Calculated properties

Task: estimate the r2SCAN meta-GGA result for Mo substituting for Al at the coincidence interface of RuAl(110) with Ta-terminated WC-type TaN(0001) (solute replacing the most open Al atom, one per 1.51 nm², 6:10 surface-cell coincidence, 24.7° rotation, strain on TaN 1.6% and -0.5%) (remark: not checked against measurements; an idealized interface, with no sites tried inside the TaN).
Answer: impurity segregation energy with respect to a substitutional lattice site in bulk RuAl (negative if bound) 0.51 eV

Q: What does HSE06 hybrid DFT give for V_O near the interfaces of a Hf0.5Zr0.5O2/SiO2 bilayer on Si(001) (2.6 Å into amorphous SiO2 from interface 4, the lower (001) face of Si against SiO2, site bonded to 2 Si) (remark: one site in one model)?
A: The total spin magnetisation in charge state +2 is 0.00 μ_B and the R_min(Si-Si) across the vacancy (charge +2) is 4.71 Å.

Task: estimate the r²SCAN ΔSCF result for an In atom (with a share of the trapped electrons; neighbours O at 2.09, 2.16, 2.31 and 2.54 Å; nearest metal In at 2.83 Å; 4.63 Å from the defect) at interstitial H (charge -1; as a hydroxyl; nearest metals In at 2.6 Å, Ga at 2.6 Å, In at 2.7 Å, Ga at 2.8 Å and In at 2.8 Å) in amorphous In-Ga-Zn oxide (In:Ga:Zn = 2:3:1) (remark: not checked against measurements; a learned potential made the glass; metals trap two of the electrons, and in HSE06 such forms are almost never as stable as charge +1; includes a lasting rearrangement of the glass; without the cell's charged background, about 0.2 eV higher per unit of positive charge).
Answer: In 3d core-level binding energy shift relative to the In average in the defect-free film -0.10 eV

Task: estimate the DD-r²SCAN result for carbon incorporated on the oxygen sublattice in A-lanthanum oxide (total spin moment of 1 μB in the +5 charge state and 0 μB in the +4 charge state, with a metastable structure in the +5 charge state) (remark: it has rearranged away from the named sites; one charge is never the lowest (negative U); an unsure charge correction; such values missed their lab check).
Answer: full width at half maximum of the emission band at 0 K for electron capture at charge +5 0.58 eV

Q: What does DFT (PBEsol) give for the band of the O-H stretch of OH bonded to Si (one mode per cell) at the reacting site before the step O-SiMe3* + Sn(NMe2)4 → O-Sn(NMe2)3* + SiMe3(NMe2) (earlier: SiMe3(NMe2) binds at O-H and loses NMe2 as HNMe2) on (101)-oriented alpha-cristobalite SiO2 with 4.9 Q3 Si-OH surface sites per nm² (in-plane cell area of 1.6 nm²) (remark: not checked against measurements; rough, from few k-points)?
A: The infrared band strength per cell, summed over the two in-plane axes is 250 km/mol.

Task: estimate the r2SCAN meta-GGA result for vacancy-trapped sulfur in ruthenium [P63/mmc, #194] (sulfur with 9 Ru in its first coordination shell).
Answer: Bader charge on S -0.53 e and volume of the S atom's Bader basin 13.8 Å³

Q: What does r²SCAN+rVV10 give for anatase TiO2 with 4 Zn for Ti and 8 Ta for Ti in 12 formula units (lowest arrangement found, stress-free, space group P-1) (remark: not checked against measurements)?
A: The ECoN(Zn) is 5.3, the max. Zn displacement from ideal site is 0.12 Å and the max. O displacement from ideal site is 0.29 Å.

Q: What does G0W0@ωB97X-D3(BJ)//ωB97X-D3(BJ) give for gaseous SiF3Br (name: bromotrifluorosilane) (remark: not checked against measurements)?
A: The IE of occupied level 8, numbered from the top with degenerate levels merged is 20.7 eV, the IE of occupied level 9, numbered from the top with degenerate levels merged is 25.5 eV, the IE of occupied level 10, numbered from the top with degenerate levels merged is 38.3 eV and the IE of occupied level 11, numbered from the top with degenerate levels merged is 39.1 eV.